DFT results

We ran DFT-LDA on P42/nmc tetragonal HfO2 containing 3.12% lanthanum and 3.12% tantalum on the metal sites (fully relaxed Hf30LaTaO64 supercell, one special quasi-random structure) (remark: the same calculation in r2SCAN+rVV10 missed its lab check; the tetragonal cell is distorted, and is tetragonal only on average; functionals disagree widely) and found that its mean static k value at fixed strain is 32.9, its lowest principal static κ at fixed strain is 22.0, its intermediate principal component of the static permittivity tensor (clamped) is 35.5 and its largest principal static dielectric constant at fixed strain is 41.2.
We ran DFT (PBEsol) on indium and niobium co-doped Hf0.5Zr0.5O2, monoclinic P21/c polymorph, 12.5% and 12.5% of cation sites respectively (fully relaxed Hf12Zr12In4Nb4O64 supercell, one special quasi-random structure) and found that its mean static k value at fixed strain is 21.0, its lowest principal static κ at fixed strain is 16.9, its intermediate principal component of the static permittivity tensor (clamped) is 22.3 and its largest principal static dielectric constant at fixed strain is 23.9.
We ran DFT-LDA on t-phase HfO2 (P42/nmc) with 12.5% Al (cation-site basis) and 3.12% compensating O vacancies (O-site basis) (polar-phase (111) in-plane lattice, ε∥ = +2%, this phase in its lowest-energy epitaxial orientation, single quasirandom Hf28Al4O62 supercell) (remark: the same calculation in r2SCAN+rVV10 missed its lab check; the tetragonal cell is distorted, and is tetragonal only on average) and found that its mean static k value at fixed strain is 27.7, its out-of-plane static permittivity at fixed strain, fourfold axis about 55° from the film normal is 27.2, its lowest principal static κ at fixed strain is 18.3, its intermediate principal component of the static permittivity tensor (clamped) is 28.2 and its largest principal static dielectric constant at fixed strain is 36.5.
When P21/c ZrO2 with 6.25% of the cations replaced by Ti (polar-phase (001) in-plane lattice, ε∥ = -1%, this phase in its lowest-energy epitaxial orientation, single quasirandom Zr30Ti2O64 supercell) is calculated with DFT (PBEsol) (remark: not checked against measurements), the mean static k value at fixed strain is 21.3, the clamped out-of-plane static dielectric constant with the long axis normal to the film and the 2-fold axis in-plane is 17.4, the mean electronic dielectric constant is 5.46, the lowest principal static κ at fixed strain is 17.0, the intermediate principal component of the static permittivity tensor (clamped) is 22.8 and the largest principal static dielectric constant at fixed strain is 24.0.
When rutile TiO2 with 4 interstitial H and 1 Ti vacancy in 16 formula units (lowest arrangement found, stress-free, space group C2/m, the ideal rutile cell's axes a ≤ b, single domain at 0 K and fixed strain) is calculated with DFT-LDA (remark: the same calculation in r2SCAN+rVV10 missed its lab check; functionals disagree over twofold along one direction; functionals disagree on whether it's polar; undoped rutile TiO2 comes out much too soft), the ⟨εs⟩ is 148, the static εr (E ∥ a) is 107, the b-axis static dielectric constant is 107 and the c-axis static κ is 232.
We ran DFT (PBEsol) on tetragonal (P42/nmc) HfO2 with Ce on 6.25% of the cation sites (clamped to the polar phase's (111) plane at +1% biaxial strain, in its own lowest orientation, one quasi-random Hf30Ce2O64 cell) (remark: the same calculation in r2SCAN+rVV10 missed its lab check; the tetragonal cell is distorted, and is tetragonal only on average) and found that its mean static k value at fixed strain is 36.4, its out-of-plane static permittivity at fixed strain, fourfold axis about 55° from the film normal is 35.9, its lowest principal static κ at fixed strain is 20.0, its intermediate principal component of the static permittivity tensor (clamped) is 40.6 and its largest principal static dielectric constant at fixed strain is 48.6.
When t-phase Hf0.5Zr0.5O2 (P42/nmc) with 6.25% Ga (cation-site basis) and 1.56% compensating O vacancies (O-site basis) (polar-phase (111) in-plane lattice, ε∥ = -3%, this phase in its lowest-energy epitaxial orientation, single quasirandom Hf15Zr15Ga2O63 supercell) is calculated with DFT (PBEsol) (remark: the same calculation in r2SCAN+rVV10 missed its lab check; the tetragonal cell is distorted, and is tetragonal only on average), the mean static k value at fixed strain is 25.7, the out-of-plane static permittivity at fixed strain, fourfold axis about 55° from the film normal is 25.8, the lowest principal static κ at fixed strain is 17.6, the intermediate principal component of the static permittivity tensor (clamped) is 29.2 and the largest principal static dielectric constant at fixed strain is 30.3.
When tetragonal (P42/nmc) ZrO2 with Y on 3.12% of the cation sites and Nb on 3.12% of the cation sites (stress-free, one quasi-random Zr30YNbO64 cell) is calculated with r2SCAN meta-GGA (remark: the same calculation in r2SCAN+rVV10 missed its lab check), the mean static k value at fixed strain is 55.6, the lowest principal static κ at fixed strain is 18.6, the intermediate principal component of the static permittivity tensor (clamped) is 71.3 and the largest principal static dielectric constant at fixed strain is 76.8.
When an anatase cell of 8 TiO2 units in which scandium replaces 2 of the titanium atoms and 1 oxygen atom is missing (space group P1, lowest-energy configuration sampled, fully relaxed at zero pressure, a ≤ b in the parent anatase frame, single domain, strain held fixed, 0 K) is calculated with DFT-LDA (remark: the same calculation in r2SCAN+rVV10 missed its lab check; the anatase cell is probably only metastable; the anatase cell is partly reconstructed), the ⟨εs⟩ is 19.4, the static εr (E ∥ a) is 16.0, the b-axis static dielectric constant is 20.8 and the c-axis static κ is 21.2.
When polar orthorhombic (Pca21) ZrO2 with Ce on 6.25% of the cation sites ((111) film at +1% biaxial strain, one quasi-random Zr30Ce2O64 cell) is calculated with r2SCAN+rVV10 (remark: not checked against measurements), the mean static k value at fixed strain is 27.5, the static relative permittivity εr along the film normal at constant strain is 27.0, the mean electronic dielectric constant is 5.18, the static relative permittivity εr along the long axis a at constant strain is 22.9, the κ along b (static, fixed strain) is 29.4 and the εcc(0) at fixed strain, c being the polar axis is 30.3.
We ran r2SCAN+rVV10 with PBEsol's Born charges and ε∞ on rutile-phase TiO2 containing 1 Be in place of Ti and 2 F in place of O per 16 formula units (energetically most favorable arrangement found, no external stress, P1 space group, axes of the rutile parent cell with a ≤ b, single-domain fixed-cell response at 0 K) (remark: this method missed its lab check; the rutile cell is partly reconstructed; the rutile cell can't hold a distortion that may lower it; undoped rutile TiO2 comes out much too soft) and found that its ⟨εs⟩ is 124, its static εr (E ∥ a) is 100, its b-axis static dielectric constant is 123 and its c-axis static κ is 148.
We ran r2SCAN+rVV10 on HfO2 with the monoclinic P21/c crystal structure (lattice-matched to the polar phase's (001) plane under -1% biaxial strain, in its own preferred orientation by energy) (remark: not checked against measurements) and found that its mean static k value at fixed strain is 16.9, its clamped out-of-plane static dielectric constant with the long axis normal to the film and the 2-fold axis in-plane is 14.4, its mean electronic dielectric constant is 4.61, its lowest principal static κ at fixed strain is 14.0, its intermediate principal component of the static permittivity tensor (clamped) is 17.8 and its largest principal static dielectric constant at fixed strain is 18.8.